First-principles data

Crystal & System & Method & Result \\
\hline
first transition state in the aqueous cleavage of the B-O bond of B(OH)2-OSi(OH)3 (a cluster model of borosilicate glass) by OH⁻ & 1 further explicit water, etchant at 1 mol/L, associative path; at this point: B-O forms and 2 H transfers & B3LYP-D4/C-PCM & B-O distance (bond to the leaving group) 1.449 Å; magnitude of the imaginary frequency 778 cm-1; B-O distance (forming bond) 1.595 Å; angle between the forming bond and the bond to the leaving group 104 degrees \\
product complex of the gas-phase ligand exchange Ir(acac)(cod) + BCl3 → Ir(cod)Cl + BCl2OC(CH3)(CHC(CH3)(O)) & singlet; acac: acetylacetonate, cod: 1,5-cyclooctadiene & ωB97X-D3(BJ) & B-O distance (bond that the reaction forms) 1.47 Å; B-O Mayer bond order (bond that the reaction forms) 1.96 \\
the second intermediate in the aqueous cleavage of the B-O bond of B(OH)2-OSi(OH)3 (a cluster model of borosilicate glass) by OH⁻ & 2 further explicit waters, etchant at 1 mol/L, associative path; at this point: adduct & B3LYP-D4/C-PCM & B-O distance (bond to the leaving group) 1.480 Å \\